First-principles data

formula & system & theory & remark & length of the new Ge-O bond in the product [Å] \\
\hline
Ge(111) with one Br bonded to every outermost Ge atom & etch step (*Ge)3GeBr + MeOH(g) → (*Ge)3Ge(OCH3) + HBr(g) (MeOH replacing Br), 1.25 nm² slab cell & r2SCAN+rVV10 & other bonds change too & 1.77 \\